According to DFT-PBEsol, antisite disorder in Al8Mo3 (C2/m) (long-range order parameter 0.75, where 1 is ordered and 0 random) (remark: a cell changed shape, which a film might not allow) has a root-mean-square displacement of the atoms from their lattice sites of 0.21 Å and a largest principal strain against the perfect crystal at equal volume (in any cell, uncertain by up to 2 points) of 3.9 %.

According to ωB97M-V/SMD//B3LYP-D4, the aqueous cleavage of the Si-N bond of Si(NH2)F2-NH2 (a cluster model of silicon nitride) by H3PO4 (3 further explicit waters, etchant at 1 mol/L, associative path) (remark: this method missed its lab check) has an electronic energy of the sixth transition state relative to the separated reactants (Si-N breaks) of -113.7 kJ/mol and an electronic energy of the product complex relative to the separated reactants of -185.0 kJ/mol.

At the ωB97M-V//r2SCAN+rVV10 level, BCl3/β-Si3N4(0001) with 6.0 F nm⁻² and 6.0 NH nm⁻² (coverage 0.67 per nm², intact) (remark: not checked against measurements) shows an adsorption energy (negative if bound) of -0.42 eV.

According to rev-vdW-DF2//r2SCAN+rVV10, (cyclopentadienyl)tris(dimethylamido)hafnium adsorbed on a full inhibitor layer of pyrrole (bound by pyrrole → C4H4N* + ½ H2; 4.0 per nm²) on bare Cu(111) (1.48 nm² cell) (remark: not checked against measurements) has a molecular adsorption energy (negative if bound) of -0.82 eV.

At the PBEsol ΔSCF on r2SCAN+rVV10 geometries level, a C atom (in C2H5; bonded to 2 H and C, and to Si of the surface; one of 2 alike) of reacted AlEt3 (split into C2H5Al (on Co and Si) and 2 × C2H5 (on Si)) on adsorbate-free CoSi2(111) cut to expose an intact Si-Co-Si sandwich layer (coverage 0.91 per nm²) (remark: not checked against measurements; other products may be lower) shows a core-level C 1s binding-energy shift (relative to C bonded to 2 H, C and Al in gaseous AlEt3, after adding the adsorbate-free surface's work function) of -0.75 eV.

At the DD-PBE0 level, H_i in a-In-Ga-Zn-O (In:Ga:Zn = 3:1:1) (mean over samples, Fermi level at the conduction band minimum, against ½H2) (remark: a learned potential made the glass; the activation energy is too high, to judge by measurements) shows a lowest formation energy plus long-range migration barrier (charge +1) of 0.37 eV.

According to DD-r2SCAN, B substituting for Al complexed with Mg substituting for Al in wurtzite AlN (in its lowest form at each charge) (remark: not checked against measurements) has a relaxation volume (charge 0) of 0.5 Å³, a slope of the formation energy with tensile biaxial strain in the (001) plane (charge 0) of -50 meV/%, a slope of the formation energy with tensile strain under uniaxial stress along [100] (charge 0, minimum over orientations) of -50 meV/% and a slope of the formation energy with tensile strain under uniaxial stress along [100] (charge 0, maximum over orientations) of 47 meV/%.

At the CCSD(T)//PBE0-D3(BJ) level, the gas-phase reaction AlH2(CH3O) → AlH2 + CH3O (remark: not checked against measurements) shows a reaction enthalpy at 298 K of 487.4 kJ/mol.